Simulation summary

We ran DFT-LDA on Ba2Ca4HfO8 (I4/mmm) and found that its heat of formation is -3.3 eV per atom.
We ran HSE06 hybrid DFT on EuCa2Zn2 (Cmmm) and found that its heat of formation is -0.2 eV per atom.